Calculated properties

When a thin (10-10)-oriented layer of HfRhAs (about 11 Å thick (on the ordered crystal's own axes), with Cr for the outermost Hf) is calculated with GGA-PBEsol, the computed energy gap is 0.00 eV.